Calculated properties

DFT-r2SCAN gives an H atom (neighbours Zn at 1.71 Å (which has 3 O), Ga at 1.74 Å (4 O); nearest O at 2.51 and 2.58 Å) at interstitial H (charge -1; as H on metal; nearest metals Zn at 1.7 Å, Ga at 1.7 Å, Zn at 2.6 Å, Ga at 3.2 Å and In at 3.3 Å) in amorphous In-Ga-Zn oxide (In:Ga:Zn = 1:1:2) (remark: such values missed their lab check, which had only other elements; a learned potential made the glass; usually not the lowest form at this charge; includes a lasting rearrangement of the glass) a quadrupole coupling C_Q of ²H of 0.046 MHz and a field-gradient asymmetry η of 0.77.

DFT-r2SCAN predicts that an O atom (bonded to 1 In and 2 Ga; 2.52 Å from the defect) at interstitial H (charge -1; as H on metal; nearest metals Ga at 1.7 Å, Ga at 1.9 Å, In at 3.3 Å, Ga at 3.4 Å and Ga at 3.4 Å) in amorphous In-Ga oxide (In:Ga = 1:2) (remark: not checked against measurements; a learned potential made the glass; usually not the lowest form at this charge; without the cell's charged background, about 0.2 eV higher per unit of positive charge; with the core hole its sign may differ) has an initial-state O 1s binding-energy shift (relative to its element's mean in the defect-free film) of -0.27 eV and an initial-state O 1s binding-energy shift (relative to the same atom without the defect) of -0.38 eV.

rev-vdW-DF2 predicts that atomic F on Si-terminated tetragonal WSi₂(112) with 9.6 F per nm² preadsorbed (1.24 nm² surface supercell) (remark: the surface itself rearranges; may include a further rebuilding of the surface) has a net Bader charge on the adsorbate of -0.85 e, a work function change on adsorption of 0.14 eV and a highest harmonic wavenumber of the adsorbate of 638 cm-1.

rev-vdW-DF2 predicts that CHCC(ads) → CCC(ads) + H(ads) on RuAl(110) with mixed Al/Ru termination (remark: not checked against measurements) has a reaction energy (each species adsorbed separately) of 0.17 eV.

RPBE gives W segregant at the Σ11 (332)[11̄0] STGB in fcc Cu (one solute per 1.20 nm² of boundary area) (remark: only its sign in r2SCAN was checked against measurements) a Rice-Wang change in the work of separation per solute atom (negative if embrittling) (solute at its most stable site on either fracture surface) of 0.06 eV.

r2SCAN on r2SCAN+rVV10 geometries predicts that a surface O atom (bonded to H and 2 Hf; donating an H bond to O; 0.5 Å below the adsorbate-free surface's top heavy atom) beside reacted acetic acid (split into C2H3O2 (on Hf) and H (on O)) on clean amorphous HfO₂ surface (adsorbate coverage of 0.84 per nm²) (remark: one small patch, and a learned potential made the glass; other products may be lower) has a Bader charge of O (ground state) of -1.36 e and a Bader charge of O (with the core hole, counting its charge) of -0.81 e.

r2SCAN+rVV10 predicts that a rearranged form of amorphous Al2O3 with OH, after adsorbing 3.6 HF per nm² (1.11 nm² cell) (remark: a rebuilt layer, which a real surface needn't reach; from a provisional projection; one patch of a glass that a learned potential made) has a mean ICOHP of the intact back bonds to O before the modification (surface Al bonded to 2 F of the added atoms) of -6.08 eV and a mean ICOHP of the intact back bonds to O after the modification (surface Al bonded to 2 F of the added atoms) of -5.74 eV.

DFT-r2SCAN predicts that brittle cleavage parallel to the (101̄0) crystallographic plane of ZnS (No. 186) (wurtzite-type, cleavage plane between layers spaced 2.20 Å apart, exposing zinc and sulfur on each face) (remark: on a k-mesh that may miss the band edges) has a calculated band gap (at a rigid opening of 1.4 Å) of 2.10 eV, a calculated band gap (at a rigid opening of 1.9 Å) of 1.94 eV, a calculated band gap (at a rigid opening of 2.6 Å) of 1.85 eV and a calculated band gap (at a rigid opening of 3.6 Å) of 1.84 eV.

a mean-field microkinetic model on r2SCAN+rVV10//rev-vdW-DF2 (worse than guessing on published processes) predicts that thermal ALD of Mo on Mo(110) from Mo(PhMe)2, then O3, then H2 (doses: 10 Pa for 2 s then 100 Pa for 10 s then 100 Pa for 10 s, with 5 s purges) (remark: this model missed its lab check; depends on steps whose barriers are unknown; the model has no sink for the precursor's carbon, so any that stays limits growth; saturation is unsure, as dense layers rebuild the surface; self-limited growth) has a net Mo growth per cycle (400 °C) of 1.0 atoms/nm².

TASK on r2SCAN+rVV10 geometries predicts that a polar o-phase (Pca21) Hf₀.₅Zr₀.₅O₂ (111) layer between two grounded Rh (111) contacts (6 cation planes thick, ordered alloy, fcc Rh strained to fit the film, abrupt single-domain model, polarization counted from cubic fluorite, with 1 O added for each outermost cation at its top interface, at the bottom electrode) (remark: the same calculation in r2SCAN+rVV10 missed its lab check; includes any change in the interface's bonding) has a change in the electron barrier on polarization switching (pointing away from the electrode minus toward it) of 0.03 eV.

DFT-r2SCAN gives Cd(In) in Al₃InAs₄ (No. 215) (atomically ordered alloy) a unpaired electrons (charge 0) of 1, a unpaired electrons (charge -1) of 0.0 and a local moment on the Cd atom (charge 0, in its PAW sphere) of 0.04 μB.

PBEsol on r2SCAN geometries gives vacancy-assisted In migration in ZrC (No. 225) (substitutional on the Zr site, paired with V_Zr) (remark: the same calculation in r2SCAN missed its lab check; a lower path may be missing) an activation energy of diffusion at a fixed vacancy concentration of 2.35 eV.

detailed balance with unit sticking on r2SCAN+rVV10//rev-vdW-DF2 gives AlF at Al-terminated ZrAl₃(110) (D0₂₃ phase) (remark: the same calculation in rev-vdW-DF2 missed its lab check on binding energies) a log10 of the desorption rate constant in s⁻¹ (200 °C) of -6.7, a log10 of the desorption rate constant in s⁻¹ (300 °C) of -2.9 and a log10 of the desorption rate constant in s⁻¹ (400 °C) of -0.2.

rev-vdW-DF2 predicts that one As atom filling a monovacancy 4.4 Å beneath the Ru(101̄1) surface (remark: this method missed its lab check on pure metals) has a substitution energy (As taken from gaseous AsH3 minus 3/2 H2, Ru returned to solid Ru) of 0.00 eV.

r2SCAN+rVV10 gives SnS₂ (No. 164) (1T, uniaxial stress, tensile along [0001], other stress components fully relaxed) a lowest phonon frequency (over a small supercell's wavevectors without the translations, negative if imaginary, at 8.8% tensile strain) of 0.41 THz.

r2SCAN ΔSCF on r2SCAN+rVV10 geometries gives an F atom (in C5HF6O2; bonded to C; one of 6 alike) of reacted hexafluoroacetylacetone (enol) (split into C5HF6O2 (on Y) and H (on O)) on OH-terminated bixbyite Y₂O₃(111) with a bridging OH density of 3.1 nm⁻² (adsorbate coverage of 0.52 per nm²) (remark: not checked against measurements; other products may be lower) a core-level F 1s binding-energy shift (relative to F bonded to C in gaseous Hhfac, a mean over 6 such atoms) of -1.55 eV, an initial-state part of the F 1s shift (relative to F bonded to C in gaseous Hhfac, a mean over 6 such atoms) of -0.75 eV and a final-state (screening) part of the F 1s shift (relative to F bonded to C in gaseous Hhfac, a mean over 6 such atoms) of -0.80 eV.

HSE06-D3(BJ)//r2SCAN+rVV10 predicts that the etch step (*O)SiF2(CH3) + HF(g) + NH3(g) → *OH + NH3(g) + SiF3(CH3)(g) (HF breaking the last Si-O back bond, with NH3 as the proton's relay) on α-cristobalite SiO₂(101) surface with 4.9 single silanols/nm² (1.63 nm² supercell) (remark: not checked against measurements; a proton is already shared or passed in the adsorbed state) has a co-adsorption energy of both molecules before reaction (negative if bound) of -1.70 eV.

RPBE//rev-vdW-DF2 gives the reaction CH₃NH* → CH₃* + NH* on Al/Cu-terminated θ-CuAl₂(101) (remark: not checked against measurements) a reaction energy (each species adsorbed separately) of -0.33 eV.

optB88-vdW on rev-vdW-DF2 geometries gives an ordered monolayer of the phosphonic acid C11H25O3P (R-PO(OH)2 → RPO3H* + ½ H2, R = undecyl) on clean NiAl(110) (remark: this kind of calculation missed its lab check) a packing density with the lowest energy per molecule (out of 3.46 and 4.33) of 4.33 molecules/nm².

PBEsol ΔSCF on HSE06+D3(BJ) geometries gives an S atom (bonded to 3 Mo at 2.37 to 2.38 Å; 2.8 Å from the defect's centre; 1.5 Å into the monolayer MoS2 from the interface) at an S vacancy with added 2 F (charge -1; spin moment 1 μB; 0.7 Å into the monolayer MoS2 from the interface) in a stack of a-SiO₂-coated MoS₂ monolayer (remark: atoms' shifts narrowly missed their lab check; one small model of the interface; includes a wider rearrangement of the stack; atoms move off their sites) an initial-state part of the S 2p shift (relative to the same atom without the defect) of -0.30 eV and a final-state (screening) part of the S 2p shift (relative to the same atom without the defect) of 0.00 eV.

HSE06 on r2SCAN geometries gives an O atom (bonded to 3 In and 1 Zn; 3.04 Å from the defect) at interstitial H (charge -1; as a hydroxyl; nearest metals Zn at 2.3 Å, In at 2.5 Å, Zn at 2.5 Å, In at 2.7 Å and In at 3.0 Å) in amorphous multicomponent oxide with In, Ga and Zn cations in a mole ratio of 3:1:1 (remark: such values missed their lab check; a learned potential made the glass; metals trap two of the electrons, and in HSE06 such forms are almost never as stable as charge +1) a quadrupole coupling C_Q of ¹⁷O of 1.41 MHz.

binary-encounter-Bethe (BEB) theory on Hartree-Fock orbitals with an ωB97M-V threshold predicts that gaseous AlH2(OiPr) (name: dihydrido(isopropoxo)aluminium) (remark: this method missed its lab check) has a peak total electron-impact ionization cross section of 12.9 Å².

DFT-r2SCAN predicts that ruthenium interstitial in amorphous ZrSiO₄ (q = 0, cell-to-cell mean) (remark: a learned potential made the glass) has a Bader charge of Ru (at the start of migration) of 0.40 e, a net spin moment (at the start of migration) of 0.0 μB, a distance from Ru to its nearest atom (at the start of migration) of 2.08 Å and a strain energy of the glass (at the start of migration) of 1.63 eV.

DFT-r2SCAN gives an O atom (bonded to 2 In and 1 Ga; 3.62 Å from the defect) at an O vacancy holding one H (charge -1; as H on metal; the missing O was bonded to 2 In and 1 Ga; nearest metals Ga at 1.5 Å, In at 1.8 Å, In at 2.3 Å, Ga at 3.0 Å and Ga at 3.3 Å) in amorphous In-Ga oxide (In:Ga = 1:1) (remark: not checked against measurements; a learned potential made the glass; it may ionize in a larger cell; metals trap two of the electrons, and in HSE06 such forms are almost never as stable as charge +1; without the cell's charged background, about 0.2 eV higher per unit of positive charge; with the core hole its sign may differ) an initial-state O 1s binding-energy shift (relative to its element's mean in the defect-free film) of -0.03 eV and an initial-state O 1s binding-energy shift (relative to the same atom without the defect) of -0.01 eV.

DFT-r2SCAN gives an extra W atom in organosilicate glass (SiCOH) with two methyl groups to three Si (charge 0, mean over cells' lowest sites) (remark: this method missed its lab check; the glass is a bond-switching model) a distance from W to its nearest atom of 1.68 Å.

r2SCAN on HSE06 geometries gives an Al(Zr)-Si(Zr) pair in monoclinic ZrO₂ (charge 0, spin 1/2, about C1 symmetry, nucleus: O with 1 Si at 1.64 Å, 1 Al at 2.00 Å and 1 Zr at 2.23 Å, 4.25 Å from the atom with the most spin) (remark: a lower, rearranged state exists; in a test radical the isotropic part was over 25% off the all-electron value) an isotropic ¹⁷O hyperfine coupling a of -4.93 MHz and an axial ¹⁷O hyperfine coupling b (A∥ = a + 2b) of -5.09 MHz.

DFT-r2SCAN predicts that an O atom (bonded to 3 In and 1 Ga; 3.54 Å from the defect) at an O vacancy holding one H (charge +1; as H on metal; the missing O was bonded to 3 In and 1 Ga; nearest metals In at 2.1 Å, In at 2.3 Å, In at 2.3 Å, Ga at 2.4 Å and Ga at 3.7 Å) in amorphous multicomponent oxide with In, Ga and Zn cations in a mole ratio of 3:2:1 (remark: such values missed their lab check; a learned potential made the glass) has a quadrupole coupling C_Q of ¹⁷O of 4.71 MHz and a field-gradient asymmetry η of 0.45.

r2SCAN on HSE06 geometries gives Rh(Ti) in rutile TiO₂ (No. 136) (charge +1, spin 1, about Cs symmetry, nucleus: O with 3 Ti at 1.93 to 1.98 Å, 3.53 Å from the atom with the most spin, mean of 2 alike) (remark: in a test radical the isotropic part was over 25% off the all-electron value) an isotropic ¹⁷O hyperfine coupling a of -1.92 MHz and an axial ¹⁷O hyperfine coupling b (A∥ = a + 2b) of -0.76 MHz.

ωB97M-V//ωB97X-D3(BJ) gives the gas-phase dissociation SbCl2(NHtBu)⁻ → SbCl2 + NHtBu⁻ (remark: not checked against measurements) a dissociation energy at 0 K of 3.45 eV.

rev-vdW-DF2//r2SCAN+rVV10 gives the reaction PH3(g) → PH2* + H* (dissociative adsorption) at neighbouring atoms of two dimers in one row (bare Ge and bare Ge) on clean Si(001)-2×1 (2.36 nm² cell) (remark: r2SCAN+rVV10 missed its lab check on barriers; a state with two lone dangling bonds may have a lower, spin-polarized form) a transition-state energy (relative to the separated reactants) of -0.25 eV and a reverse barrier of 0.79 eV.

a mean-field microkinetic model on r2SCAN+rVV10//rev-vdW-DF2 (worse than guessing on published processes) predicts that thermal ALD of Ir on Ir(111) from Ir(hfac)(CO)2, then Si2H6 (doses: 10 Pa for 2 s then 100 Pa for 10 s, with 5 s purges, hfac: hexafluoroacetylacetonate) (remark: this model missed its lab check; the model has no sink for the precursor's carbon, so any that stays limits growth; no growth of Ir, with solid SiO2 favoured; that may be false, as this functional puts deposition too far uphill) has a net Ir growth per cycle (100 °C) of 0.00 atoms/nm², a net Ir growth per cycle (200 °C) of 0.00 atoms/nm², a net Ir growth per cycle (300 °C) of 0.00 atoms/nm² and a net Ir growth per cycle (400 °C) of 0.00 atoms/nm².

DFT-r2SCAN predicts that an O atom (bonded to 2 In and 2 Zn at 2.00 to 2.22 Å) (the lower in coupling of 2 such) in amorphous ternary oxide containing indium and zinc in a mole ratio of 1 to 2 (non-defective cell, melt-quench realization 7) (remark: such values missed their lab check; a learned potential made the glass) has a quadrupole coupling C_Q of ¹⁷O of -2.78 MHz and a field-gradient asymmetry η of 0.69.